Computed values

LAK on r²SCAN geometries gives an O atom (neighbours Zn at 1.92 Å (which has 4 O), Zn at 1.95 Å (4 O), Zn at 1.97 Å (3 O), In at 2.28 Å (6 O); 3.37 Å from the defect) at an O vacancy (charge +1; the missing O was bonded to 1 In and 2 Zn; nearest metals Zn at 1.7 Å, Zn at 2.0 Å, In at 2.4 Å, In at 3.4 Å and Zn at 3.6 Å) in non-crystalline In-Zn oxide of metal composition In:Zn = 1:1 (remark: not checked against measurements; a learned potential made the glass; the structure isn't a minimum in HSE06; it may ionize in a larger cell; this form is never the stable one in HSE06) an isotropic hyperfine interaction constant of the ¹⁷O nucleus of -41.3 MHz, a principal value of A(¹⁷O) with the smallest magnitude of -32.1 MHz, a principal ¹⁷O hyperfine coupling constant of intermediate magnitude of -32.3 MHz and a ¹⁷O hyperfine principal value (largest in magnitude) of -59.6 MHz.

LAK + Boltzmann transport with a constant mean free path predicts that YIr2Si2 in P4/nmm (r2SCAN structure) (remark: the same calculation in r2SCAN missed its lab check; so anisotropic that a polycrystal's value can lie far from the mean) has an ordinary Hall effect (OHE) coefficient in a weak a-axis magnetic field at 295 K (negative for electrons) of 4.23 ×10⁻¹⁰ m³/C, a low-field ordinary Hall coeff. (295 K, B ∥ c, n-type negative) of -0.157 ×10⁻¹⁰ m³/C and a direction-averaged initial slope dρ_H/dB of the ordinary Hall resistivity at 295 K (negative if electron-like) of 2.77 ×10⁻¹⁰ m³/C.

DFT-r2SCAN predicts that an O atom (bonded to 2 In, 1 Ga and 1 Zn; 2.66 Å from the defect) at interstitial H (charge -1; as H on metal; nearest metals Ga at 1.6 Å, Zn at 1.8 Å, Zn at 2.5 Å, Ga at 2.6 Å and Zn at 2.7 Å) in amorphous InGaZnO4 (cooled at 3 K/ps) (remark: not checked against measurements; a learned potential made the glass; usually not the lowest form at this charge; without the cell's charged background, about 0.2 eV higher per unit of positive charge; with the core hole its sign may differ) has an initial-state contribution to the O 1s binding energy shift from the average over O atoms in the defect-free film of 0.12 eV and an O 1s BE shift (initial state only, same atom, defective minus pristine) of 0.01 eV.

transition-state theory on r²SCAN+rVV10 gives the reaction Ru(PhEt)(Et-chd) → Ru(PhEt)* + Et-chd* (Ru(PhEt)(Et-chd) = (1-ethyl-1,4-cyclohexadiene)(ethylbenzene)ruthenium) at a full inhibitor layer of bis(dimethylamino)dimethylsilane (bound by SiMe2(NMe2)2 → SiC6H17N2* + ½ H2; 1.9 per nm²), less one molecule per cell, on clean Ru(0001) (1.57 nm² surface unit cell, gas-phase pressure of 10 Pa) (remark: not checked against measurements; with estimated vibrations) an Arrhenius activation energy referenced to the adsorbed state at 250 °C of 0.89 eV, a log10(ν / s⁻¹) of the reaction out of the adsorbed state at 250 °C of 13.1, a log10 k_fwd (k_fwd in s⁻¹, adsorbed reactant) at 250 °C of 4.5, a log10 of the reverse rate constant in s⁻¹ at 250 °C of 5.4 and a log10 of the forward rate per site in s⁻¹ at 250 °C, ignoring the reverse reaction of 4.0.